Simulation summary

Q: What does DFT (LDA) give for a bilayer of GaSe-type Ga2SSe (S-Ga-Ga-Se from the bottom) on PtSe2 in AbC CaaC stacking (sites lettered from the bottom, anions in capitals, strained to a common lattice) (remark: not checked against measurements)?
A: The energy relative to AbC AbbA stacking is 75.79 meV per unit cell, the interlayer spacing between the facing atomic planes is 3.717 Å and the electrostatic potential step (vacuum above minus below) is 293.9 mV.